Calculated properties

r²SCAN predicts that CaHf₄O₉ in I4̄, no. 82 has an electron self-trapping energy of 0.46 eV, a depth of the electron polaron state below the conduction band minimum of 1.49 eV and a Hf-centered electron polaron level depth of 1.49 eV.
r²SCAN predicts that double perovskite barium magnesium tungstate in Fm3̄m, no. 225 has an electron self-trapping energy of 0.34 eV and a depth of the electron polaron state below the conduction band minimum of 1.24 eV.
r²SCAN predicts that Al2MoO6 in P42/mnm has an electron self-trapping energy of 0.27 eV and a depth of the electron polaron state below the conduction band minimum of 1.05 eV.
r²SCAN gives CaGeO3 perovskite in Pnma (remark: no self-trapped carrier was found) an electron self-trapping energy of 0.00 eV and a self-trapping energy of a metal- or metalloid-centered electron polaron of 0.00 eV.
r²SCAN predicts that TiO₂ (titanium dioxide) in Fd3̄m, no. 227 has an electron self-trapping energy of 0.15 eV, a depth of the electron polaron state below the conduction band minimum of 0.74 eV and a Ti-centered electron polaron level depth of 0.74 eV.
r²SCAN gives Cd₃SiO₅ (tricadmium silicate) in R3m, no. 160 (remark: no self-trapped carrier was found) an electron self-trapping energy of 0.00 eV.
r²SCAN predicts that Nb₃O₁₉P₃Ti₂ in P2/c, no. 13 has an electron self-trapping energy of 0.28 eV and a depth of the electron polaron state below the conduction band minimum of 1.12 eV.
r²SCAN predicts that NbO₅V in Pnma, no. 62 has an electron self-trapping energy of 0.04 eV and a depth of the electron polaron state below the conduction band minimum of 0.69 eV.